{"formula": "cubic RuSi2", "sg": "Fm-3m", "xc": "r²SCAN+rVV10", "density of states within about 0.2 eV of the Fermi energy [states/eV per atom]": 0.683, "⟨v_F⟩ [10⁵ m/s]": 6.166}
{"formula": "hexagonal close-packed Ru", "xc": "TPSS", "density of states within about 0.2 eV of the Fermi energy [states/eV per atom]": 0.817, "⟨v_F⟩ [10⁵ m/s]": 6.435}
{"formula": "fluorite-type CoSi2", "sg": "Fm-3m", "xc": "LDA", "density of states within about 0.2 eV of the Fermi energy [states/eV per atom]": 0.331, "⟨v_F⟩ [10⁵ m/s]": 7.724}
{"formula": "tetragonal Fe2Ni", "sg": "I4/mmm", "xc": "AM05", "density of states within about 0.2 eV of the Fermi energy [states/eV per atom]": 0.805, "⟨v_F⟩ [10⁵ m/s]": 3.564, "spin polarization P close to the Fermi level [%]": -14.01, "highest spin magnetic moment among all atomic sites [Bohr magnetons]": 2.434}
{"formula": "CoPtAl2", "sg": "P4/mmm", "xc": "LDA", "density of states within about 0.2 eV of the Fermi energy [states/eV per atom]": 0.482, "⟨v_F⟩ [10⁵ m/s]": 4.854, "spin polarization P close to the Fermi level [%]": -2.48, "highest spin magnetic moment among all atomic sites [Bohr magnetons]": 0.610}
{"formula": "hexagonal AlTl3", "sg": "P-6m2", "case": "at 1 GPa", "xc": "GGA-PBE", "remark": "doubtful", "density of states within about 0.2 eV of the Fermi energy [states/eV per atom]": 0.337}
{"formula": "rhombohedral CoMnNi2", "sg": "R3m", "xc": "GGA-PBEsol", "density of states within about 0.2 eV of the Fermi energy [states/eV per atom]": 1.123, "spin polarization P close to the Fermi level [%]": -43.08, "highest spin magnetic moment among all atomic sites [Bohr magnetons]": 3.179}
{"formula": "L10 IrV", "case": "-0.75% isotropic strain within the (001) plane", "xc": "WC", "density of states within about 0.2 eV of the Fermi energy [states/eV per atom]": 1.066, "⟨v_F⟩ [10⁵ m/s]": 4.659}
{"formula": "orthorhombic AlB4Cr3", "sg": "Pmmm", "case": "uniaxial ε_[010] = +3%, ε_⊥ = 0", "xc": "GGA-PBEsol", "density of states within about 0.2 eV of the Fermi energy [states/eV per atom]": 0.499, "E(ε) − E(0) [meV/atom]": 12.82, "applied uniaxial stress (σ > 0 for tension) [GPa]": 15.74}
{"formula": "trigonal Al3CuNi", "sg": "P3m1", "xc": "SCAN", "density of states within about 0.2 eV of the Fermi energy [states/eV per atom]": 0.190}
{"formula": "tetragonal CuGaN2Rb", "sg": "P-4m2", "xc": "PBE+D3(BJ)+SOC", "density of states within about 0.2 eV of the Fermi energy [states/eV per atom]": 0.780}
{"formula": "tetragonal LaNaO6Ru2", "sg": "I-42m", "case": "-0.8% isotropic strain within the (001) plane", "xc": "GGA-PBE", "remark": "doubtful", "density of states within about 0.2 eV of the Fermi energy [states/eV per atom]": 0.399, "spin polarization P close to the Fermi level [%]": -51.42}